Computed values

r2SCAN+SOC gives Al2In2NP3 (No. 8) an In4NP3–Al4NP3 mixing energy (Cm endmembers as reference) of 51.86 meV per atom.